ScN (scandium nitride) (Fm-3m, No. 225), (100) surface, 15.7 Å thick slab, relaxed (1×1) surface cell, cleaved between planes 2.25 Å apart, both surfaces terminated by Sc and N, Sc atom 2.19 Å below the topmost atom by r2SCAN meta-GGA -> z − z_bulk (z along the outward surface normal) 0.00 angstrom, lateral displacement relative to the bulk-terminated position 0.00 angstrom, Bader charge 1.86 e, closest Sc-N contact 2.19 angstrom
SnO (P4/nmm), (001) surface, litharge structure, 19.1 Å slab, relaxed in the 1×1 cell, cut between atomic planes 2.48 Å apart, with Sn outermost on both sides, for the Sn atom 2.31 Å below the outermost atom by r²SCAN+rVV10 -> z − z_bulk (z along the outward surface normal) 0.00 angstrom, lateral displacement relative to the bulk-terminated position 0.00 angstrom, Bader charge 1.32 e, closest Sn-O contact 2.222 angstrom
CuAl2 (I4/mcm), (101) surface, C16 structure, 18.7 Å slab, relaxed in the 1×1 cell, cut between atomic planes 1.20 Å apart, with Al outermost on both sides, for the Cu atom 0.26 Å below the outermost atom by r2SCAN meta-GGA -> z − z_bulk (z along the outward surface normal) -0.06 angstrom, lateral displacement relative to the bulk-terminated position 0.11 angstrom, Bader charge -1.74 e, closest Cu-Al contact 2.436 angstrom
NiAl intermetallic (Pm-3m, No. 221), kink in a step parallel to the [1-11] direction on the (110) facet, no reconstruction, vicinal (6 5 -2) cell with kinks every 8.3 Å along the step and 7.7 Å terraces, kink missing 0.5 Al atoms compared with bulk plus terraces, mean over Ni with coordination number 10 at a 2.98 Å cutoff by DFT (PBEsol) -> outward displacement from the bulk position normal to the vicinal surface -0.12 angstrom, mean bond-length relaxation (d − d_bulk)/d_bulk -2.1 %, mean energy of the filled d states (EF set to zero) -1.96 eV
LiNbO3 (R3c), (10-11) surface, LiNbO3-type structure, 16.9 Å slab, relaxed in the 1×1 cell, a corrugated cut whose sides interlock by 0.60 Å, with O outermost on both sides, on one of the slab's two faces, for the outermost O atom by r2SCAN meta-GGA (remark: may depend on the slab's thickness; the slab may have begun to change phase, so it may depend on the thickness) -> perpendicular relaxation δz with respect to the bulk site (positive outwards, minimum of 2 distinct values) -0.50 angstrom, outward relaxation from the bulk-terminated position, larger of 2 distinct values 0.14 angstrom, in-plane displacement from the bulk position, smallest of 2 distinct values 1.52 angstrom, lateral displacement from the bulk site, the higher of its 2 distinct values 1.87 angstrom, Bader charge (lower of 2 distinct values) -1.19 e, Bader atomic charge (maximum of 2 unique values) -0.92 e
ZrAl3 intermetallic (I4/mmm, No. 139), (110) surface, D023 structure, 17.0 Å slab, relaxed in the 1×1 cell, a cut that shares one atomic plane's atoms between the two sides, with Al outermost on both sides, for the outermost Al atom by r2SCAN meta-GGA (remark: r2SCAN probably overstates the clean faces' magnetism) -> z − z_bulk (z along the outward surface normal) -0.23 angstrom, lateral displacement relative to the bulk-terminated position 0.00 angstrom, Bader charge -0.25 e, closest Al–Al separation 2.688 angstrom
MoP (P-6m2), (10-10) surface, WC-type structure, 16.8 Å slab, relaxed in the 1×1 cell, cut between atomic planes 1.87 Å apart, with P outermost on one side and Mo on the other, on the side cut with P outermost, for the Mo atom 1.04 Å below the outermost atom by r2SCAN meta-GGA (remark: r2SCAN probably overstates the clean faces' magnetism) -> z − z_bulk (z along the outward surface normal) -0.06 angstrom, lateral displacement relative to the bulk-terminated position 0.00 angstrom, Bader charge 0.87 e, closest Mo-P contact 2.415 angstrom, atomic magnetic moment 0.00 μB
VAl3 (I4/mmm), (110) surface, D022 structure, 15.9 Å slab, relaxed in the 1×1 cell, cut between atomic planes 1.32 Å apart, with Al outermost on one side and V and Al on the other, on the side cut with V and Al outermost, for the Al atom 1.40 Å below the outermost atom by r2SCAN meta-GGA (remark: r2SCAN probably overstates the clean faces' magnetism) -> z − z_bulk (z along the outward surface normal) 0.08 angstrom, lateral displacement relative to the bulk-terminated position 0.00 angstrom, Bader charge -0.03 e, closest Al–Al separation 2.646 angstrom, atomic magnetic moment 0.03 μB
Ni (Fm-3m, No. 225), step edge parallel to [010] between (100) terraces, Ni atom coordinated by 9 atoms within 2.94 Å, non-reconstructed (701) vicinal with single-height steps separating terraces of width 12.1 Å by DFT (PBEsol) -> outward displacement from the bulk position normal to the vicinal surface 0.02 angstrom, mean bond-length relaxation (d − d_bulk)/d_bulk -0.5 %, mean energy of the filled d states (EF set to zero) -1.81 eV, atomic magnetic moment 0.71 μB
Co (P63/mmc), step along [0001] on the (10-10) surface, unreconstructed, terrace ending in a close pair of planes, one layer high, from the vicinal (6-1-50) surface with terraces 13.5 Å wide, lowest-energy edge termination in PBEsol, whose least coordinated atom is Co with 7 neighbours, mean over the Co atoms with 11 neighbours within 2.92 Å by DFT (PBEsol) -> outward displacement from the bulk position normal to the vicinal surface 0.04 angstrom, mean bond-length relaxation (d − d_bulk)/d_bulk -0.3 %, mean energy of the filled d states (EF set to zero) -2.20 eV, atomic magnetic moment 1.59 μB
SrO (strontium oxide) (Fm-3m, No. 225), (111) surface, top O atom on the O termination, 17.9 Å thick (1×1) slab with opposite Sr and O terminations, cut between layers 1.49 Å apart and relaxed by r2SCAN meta-GGA (remark: may depend on the slab's thickness) -> z − z_bulk (z along the outward surface normal) -0.29 angstrom, lateral displacement relative to the bulk-terminated position 0.00 angstrom, Bader charge -0.89 e, closest O-Sr contact 2.373 angstrom, atomic magnetic moment 0.70 μB
Rh (Fm-3m), step along [1-12] on the (110) surface, unreconstructed, one layer high, from the vicinal (11 9 -1) surface with terraces 10.9 Å wide, for the Rh atom with 6 neighbours within 3.20 Å by DFT (PBEsol) -> outward displacement from the bulk position normal to the vicinal surface -0.16 angstrom, mean bond-length relaxation (d − d_bulk)/d_bulk -3.0 %, mean energy of the filled d states (EF set to zero) -2.24 eV
SiO2 (P42/mnm), (100) surface, rutile-type structure, 16.7 Å slab, relaxed in the 1×1 cell, cut between atomic planes 0.47 Å apart, with O outermost on both sides, for the Si atom 0.91 Å below the outermost atom by r2SCAN meta-GGA -> z − z_bulk (z along the outward surface normal) -0.01 angstrom, lateral displacement relative to the bulk-terminated position 0.10 angstrom, Bader charge 3.21 e, closest Si-O contact 1.682 angstrom
TiN (titanium nitride) (Fm-3m, No. 225), close-packed A-type step (square microfacet) on the Ti-terminated (111) surface, unreconstructed, one layer high, from the vicinal (113) surface with terraces 4.3 Å wide, second lowest-energy edge termination in PBEsol at midway chemical potentials, whose least coordinated atom is Ti with 3 neighbours, with 0.33 more N atoms per period than the crystal and its terraces would have, for the N atom with 5 neighbours within 2.53 Å by DFT (PBEsol) -> outward displacement from the bulk position normal to the vicinal surface 0.08 angstrom, mean bond-length relaxation (d − d_bulk)/d_bulk -1.7 %
PtSi (platinum silicide) (Pnma, No. 62), (001) surface, MnP-type structure (b < a < c), 17.9 Å slab relaxed in a 1×1 cell, cleaved between atomic planes 0.98 Å apart, Si-terminated on both sides, Pt atom 0.90 Å below the outermost atom by r2SCAN meta-GGA (remark: in r2SCAN the structure is unstable, or nearly so, even before it's strained) -> z − z_bulk (z along the outward surface normal) -0.20 angstrom, lateral displacement relative to the bulk-terminated position 0.04 angstrom, Bader charge -1.28 e, closest Pt-Si contact 2.356 angstrom
WSi2 (tungsten silicide), step edge parallel to [1-11] between (110) terraces, C11b structure, vicinal (4 3 -1), 13.7 Å terraces, unreconstructed step one layer high, third-lowest-energy termination in PBEsol at the middle of the chemical-potential range, least coordinated W has 5 neighbours, Si-poor step (−1 Si atom per period vs bulk plus terraces), Si atoms with 8 neighbours within 3.13 Å, averaged by DFT (PBEsol) -> outward displacement from the bulk position normal to the vicinal surface 0.04 angstrom, mean bond-length relaxation (d − d_bulk)/d_bulk 0.5 %
CaO (calcium oxide) (Fm-3m, No. 225), (211) surface, O site 2.40 Å under the highest surface atom, optimized 1×1 slab, 15.6 Å thick, cut between layers with spacing d = 0.98 Å, Ca + O termination at both top and bottom by r2SCAN meta-GGA -> z − z_bulk (z along the outward surface normal) -0.01 angstrom, lateral displacement relative to the bulk-terminated position 0.10 angstrom, Bader charge -1.52 e, closest O-Ca contact 2.317 angstrom